Computed values

[r2SCAN+D3(BJ)] CsVBr₃ (P6₃/mmc), neutral vanadium monovacancy (v_V), 30-atom cell, from the pure elements (remark: not the ground state; doubtful: it includes the strain energy of another functional's geometry): defect formation enthalpy ΔHf = 1.48 eV
[DFT (r2SCAN)] PtSSe (P2₁/m), ultrathin sheet, 2 layers: CBM depth below vacuum = 4.67 eV
[DFT (PBEsol)] (001)-oriented NbW₂Si₆ surface (Fmmm), 20.5 Å film: density of electronic states g(E) within roughly 0.2 eV on either side of the Fermi level = 0.398 states/eV per atom
[DFT (PBEsol)] Hf8C3N5 (P-1), neutral Hf vacancy (site 2 of 4), 32-atom cell: density of electronic states g(E) within roughly 0.4 eV on either side of the Fermi level = 0.278 states/eV per atom